{"compound": "TiPdS2", "space_group": "C2/m", "method": "r2SCAN+rVV10", "formation enthalpy [eV per atom]": -1.14}
{"compound": "RuSnNi2O6", "space_group": "P21/m", "method": "r2SCAN+U+rVV10", "formation enthalpy [eV per atom]": -1.41}
{"compound": "ScMn3Si", "space_group": "Pnma", "method": "r²SCAN", "formation enthalpy [eV per atom]": -0.37}
{"compound": "Mn2Y2O5", "space_group": "Pnnm", "method": "HSE", "formation enthalpy [eV per atom]": -2.88}
{"compound": "CuCoSc2O5", "space_group": "P3m1", "method": "r2SCAN+U+rVV10", "formation enthalpy [eV per atom]": -2.54}
{"compound": "Ti2CuSbO6", "space_group": "P-1", "method": "r2SCAN+rVV10", "formation enthalpy [eV per atom]": -2.41}
{"compound": "Th5CdSe4", "space_group": "Cmcm", "method": "r2SCAN+rVV10", "formation enthalpy [eV per atom]": -1.40}
{"compound": "Cu11O6", "space_group": "P21/c", "method": "r²SCAN", "formation enthalpy [eV per atom]": -0.46}
{"compound": "TaHfPd2Se6", "space_group": "C2/m", "method": "r2SCAN+rVV10", "formation enthalpy [eV per atom]": -0.85}
{"compound": "Sr2GeO3", "space_group": "P63", "method": "r²SCAN", "formation enthalpy [eV per atom]": -2.46}
{"compound": "Ni2CuSi2", "space_group": "Cmcm", "method": "r²SCAN", "formation enthalpy [eV per atom]": -0.31}
{"compound": "Cu2Lu4O7", "space_group": "P21/m", "method": "r²SCAN", "formation enthalpy [eV per atom]": -3.01}
{"compound": "HfAg2CaO4", "space_group": "P2", "method": "r²SCAN", "formation enthalpy [eV per atom]": -2.32}
{"compound": "PdHgTl4Se4", "space_group": "I-4", "method": "r2SCAN+rVV10", "formation enthalpy [eV per atom]": -0.32}
{"compound": "SnMgO", "space_group": "C2/m", "method": "r2SCAN+rVV10", "formation enthalpy [eV per atom]": -1.94}
{"compound": "Cu2SrF6", "space_group": "C2/c", "method": "r2SCAN+rVV10", "formation enthalpy [eV per atom]": -2.67}
{"compound": "Cr3TeSe2", "space_group": "P63/mmc", "method": "r2SCAN+rVV10", "formation enthalpy [eV per atom]": -0.55}
{"compound": "Ti7Rb6Te14", "space_group": "R-3", "method": "r²SCAN", "formation enthalpy [eV per atom]": -1.01}
{"compound": "FeCrGe", "space_group": "P-62m", "method": "r²SCAN", "formation enthalpy [eV per atom]": 0.03}
{"compound": "TaHfN3", "space_group": "Ibca", "method": "r²SCAN", "formation enthalpy [eV per atom]": -1.58}
{"compound": "NiSnTe3", "space_group": "C2/m", "method": "r2SCAN+rVV10", "formation enthalpy [eV per atom]": -0.24}
{"compound": "molybdenum(IV) fluoride (MoF4)", "space_group": "P63/m", "method": "r2SCAN+U+rVV10", "formation enthalpy [eV per atom]": -2.66}
{"compound": "Ba2Mg3O5", "space_group": "Cmcm", "method": "r²SCAN", "formation enthalpy [eV per atom]": -2.84}
{"compound": "Ag3BaP", "space_group": "P3m1", "method": "r²SCAN", "formation enthalpy [eV per atom]": -0.43}